Calculated properties

1. SnZn4SiO8 (space group C2/m), fixed Cd4SnSiO8 cell: PBEsol calculated VBM–CBM gap 0.57 eV